DFT results

SrNi<sub>2</sub>Sb<sub>2</sub> (I4/mmm, tetragonal), crystal structure from r2SCAN by PBEsol + Boltzmann transport with a constant mean free path (remark: not checked against measurements) -> Δρ<sub>⊥</sub>/ρ<sub>0</sub> (orbital, averaged over three axes, Bλ = 100 T·nm) 0.75 %, Δρ<sub>⊥</sub>/ρ<sub>0</sub> (orbital, averaged over three axes, Bλ = 1000 T·nm) 25 %, longitudinal Lorentz-force magnetoresistance Δρ/ρ<sub>0</sub> (three-axis mean, B × mean free path = 100 T nm) 0.17 %, longitudinal Lorentz-force magnetoresistance Δρ/ρ<sub>0</sub> (three-axis mean, B × mean free path = 1000 T nm) 6.3 %
the gas-phase reaction MoCl4(thf)2 → MoCl3(thf)2 + Cl, thf: tetrahydrofuran by a collision-limit estimate on PBE0-D3(BJ) (remark: not checked against measurements) -> common logarithm of an upper bound on the high-pressure-limit rate constant in s⁻¹ at 200 °C -14.1, common logarithm of an upper bound on the high-pressure-limit rate constant in s⁻¹ at 300 °C -8.6, common logarithm of an upper bound on the high-pressure-limit rate constant in s⁻¹ at 400 °C -4.8
gas-phase dissociative ionization e⁻ + RhCp(CO)(SMe2) → Rh(CO)(SMe2) + Cp⁺ + 2 e⁻ by B2GP-PLYP-D3(BJ)//ωB97X-D3(BJ) (remark: not checked against measurements) -> thermochemical reaction threshold ΔE(0 K) 11.83 eV
isolated neutral Li–Y atom pair, lowest-energy state found, zero impact parameter, as a function of c.m. collision energy by scalar-relativistic MP2 (remark: not checked against measurements; less sure, as one determinant describes the pair poorly) -> r<sub>min</sub>(E = 3 eV) 1.692 Å, r<sub>min</sub>(E = 10 eV) 1.314 Å
Si (silicon), Li interstitial, defect charge of +1 by DFT (PBEsol) -> diagonal element of the isotropic on-site force-constant matrix of Li 4.0 eV/Å²
Hf<sub>0.5</sub>Zr<sub>0.5</sub>O<sub>2</sub>:Be (Pca2₁, 3.12% cation-site substitution, 1.56% of O sites vacant for charge balance), (001)-oriented film, ε = 0% (biaxial), one Zr<sub>16</sub>Hf<sub>15</sub>BeO<sub>63</sub> special quasirandom structure, monodomain, x1 along the long cell axis, x3 along P referenced to fluorite by r2SCAN+rVV10 (remark: not checked against measurements) -> e<sub>33</sub> -1.37 C/m², e<sub>31</sub> -1.35 C/m², e<sub>32</sub> -1.54 C/m², e<sub>15</sub> -0.19 C/m², e<sub>24</sub> 0.68 C/m²
bare W(110), O atom (bonded to Ru) of intact adsorbed RuO4, coverage 0.88 per nm² by PBEsol ΔSCF on r2SCAN+rVV10 geometries (remark: not checked against measurements; partly dissociated, with a bond stretched by over 18%; at best metastable, as a reacted form is lower; a charge-transfer final state, so the main line may lie higher) -> O 1s core-electron binding energy shift (ΔCEBE) relative to O bound to Ru in an isolated RuO<sub>4</sub> molecule once the adsorbate-free substrate's work function is added -4.30 eV
a single C adatom on bare TaC(100) by r2SCAN+rVV10 (remark: not checked against measurements) -> adsorption energy referenced to the isolated gas-phase atom (negative if bound) -6.249 eV